Crystal, Space group, Case, Functional, Remark, Result, measured
HfO₅Sc₂, P1̄, spin polarization neglected, r²SCAN, -, calculated bandgap 3.61 eV, -
FeGa2Ti6O6, C2/m, -, r²SCAN, -, formation enthalpy -2.15 eV/atom, -
CdCeH₇Sc, P1, -, r²SCAN+rVV10, -, mean atomic volume 9.9 Å^3/atom, -
Zr5CSb3, P63/mcm, -, r²SCAN, -, mean atomic volume 20.0 Å^3/atom, -
Co₄Si₄Zr₃, I4/mmm, -, r²SCAN, -, incompressibility 186 GPa, -
B4 MgO, -, -, r²SCAN+rVV10, -, calculated lowest direct bandgap 4.17 eV, "MgO (rock-salt, Fm-3m): band gap = 7.8 eV (approximate)"
Na4Nd3Bi3O10, P-1, no spin, r²SCAN+rVV10, -, crystallographic density Dx 6.80 g/cm^3, -
BMn₄Ni₂Pt₂, P4/mmm, -, r²SCAN, not an altermagnet, transport spin polarization for the optimal current direction 0.00 %; max. AM spin splitting 0.00 eV; mean altermagnetic band splitting 0.000 eV, -